Simulation summary

crystal  case  method  remark  result
α-cristobalite SiO2(101) with 4.9 single silanols per nm²  reaction O-AlMe(OiPr)* + NH2 → O-Al(OiPr)(CH2)* + NH3 (hydrogen abstraction by a radical; following O-H* + AlMe2(OiPr) → O-AlMe(OiPr)* + CH4; the grafted Al is bonded to one O and one OH of the surface), 1.63 nm² cell  HSE06-D3(BJ)//r2SCAN+rVV10  not checked against measurements; a lower path may exist; depends by tenths of an eV on whether the radical is hydrogen-bonded; depends on whether the radical takes a hydrogen bond  energy barrier relative to the adsorbed reactants 0.28 eV; transition-state energy relative to the separated reactants 0.19 eV; backward activation energy from the adsorbed product complex 1.22 eV; maximum rise in energy from any state to a later one on the full reaction and desorption profile 0.69 eV
Si(111), with one H on each top Si atom  etch step (*Si)Ge(OH)3 + H2O(g) → *SiH + Ge(OH)4(g) (H2O breaking the last Ge-Si back bond), 1.15 nm² cell  RPBE//r2SCAN+rVV10  r2SCAN+rVV10 missed its lab check on barriers  activation barrier relative to the adsorbed state 1.90 eV; transition-state energy relative to the separated reactants 1.70 eV; backward barrier from the adsorbed product state 1.65 eV